LAK on r2SCAN geometries predicts that a Ga atom (bonded to 4 O at 1.82 to 1.88 Å) in a-InGaZnO₄ model prepared by cooling at 3 K/ps (sample 7, generated by quenching, no defect introduced) (remark: such values missed their lab check; a learned potential made the glass) has a C_Q(⁷¹Ga) of 23.9 MHz.
r²SCAN predicts that a Ga atom (bonded to 4 O and 1 H; to 5 O without the defect; 1.81 Å from the defect) at an O vacancy holding two H (charge 0; as two H on metals; the missing O was bonded to 3 Ga; nearest metals Ga at 1.8 Å, Ga at 1.8 Å, Ga at 2.5 Å, Ga at 3.1 Å and Ga at 3.5 Å) in amorphous Ga2O3 (remark: such values missed their lab check; a learned potential made the glass) has a C_Q(⁷¹Ga) of -15.8 MHz and an asymmetry parameter η of the electric field gradient tensor of 0.44.